Simulation summary

formula; method; remark; thermochemical threshold energy at 0 K [eV]
gas-phase ion-pair formation e⁻ + GeMe3(NMe2) → GeMe3⁺ + NMe2⁻ + e⁻; ωB97M-V//ωB97X-D3(BJ); not checked against measurements; 9.00